DFT results

the Σ3 (111) symmetric tilt grain boundary about the [1-10] axis in CsCl-type RuAl, with Co substituting for Ru (6.49 solute atoms per nm²) was studied in DFT-r2SCAN, where its shortest Co-Ru distance equals 2.27 Å, its shortest Co-Al distance equals 2.45 Å, its Bader charge of the Co solute equals -1.09 e and its expansion normal to the boundary, relative to the clean one equals -0.19 Å.